Q: What does DFT-HSE06 give for a complex of one oxygen vacancy and 2 hydrogen atoms near the interface of SiO2 on the polar surfaces of GaN (1.4 Å into amorphous SiO2 from interface 2 (N face, (000-1), of GaN)) (remark: one site in one model; this method missed its lab check)?
A: The isotropic Ga-69 hyperfine coupling of the atom with the most spin (charge state +1) is 6285.4 MHz.